Simulation summary

crystal & case & method & remark & relative energy ΔE (vs. monoclinic film) [meV per formula unit] \\
\hline
antipolar orthorhombic (Pbca) ZrO2 with La on 12.5% of the cation sites and compensating vacancies on 3.12% of the O sites & clamped to the polar phase's (111) plane at +2% biaxial strain, in its own lowest orientation, one quasi-random Zr28La4O62 cell & DFT-PBEsol & not checked against measurements & -18.6 \\